Cd1 Na2 S2 Se2 Si1 (space group Fmm2, #42) by DFT-HSE06 -> calculated minimum direct band gap 2.679 eV
Y4CuZn (space group P4/mmm) by DFT (LDA) -> V/N 23.5 A^3/atom
Pb2TeBr2 (space group C2/m) by DFT (LDA) -> V/N 32.2 A^3/atom
Al2 Ge1 N4 Zn1 (space group I-42m, #121) by PET-MAD-S 1.6 (machine-learned potential) -> V/N 10.9 A^3/atom
Ca1 Mo1 O6 Pb2 (space group C2/m, #12) by DFT-r2SCAN -> V/N 14.2 A^3/atom
Al1 Ga1 I8 Li2 (space group C2, #5), -0.75% [001] uniaxial strain by DFT-HSE06 -> calculated minimum direct band gap 3.807 eV
Al1 P1 Se3 Te1 (space group P1, #1) by PBEsol+D3 (remark: without LO-TO splitting) -> ω_max(Γ) 398 cm-1
Pb2SbI (space group R-3m) by DFT-r2SCAN -> bulk modulus 33 GPa